Computed values

With r2SCAN-D4//ωB97X-D3(BJ), we obtain for the gas-phase ion-pair formation e⁻ + GaClI2 → GaClI⁺ + I⁻ + e⁻ (remark: not checked against measurements) a thermochemical threshold energy at 0 K of 7.64 eV.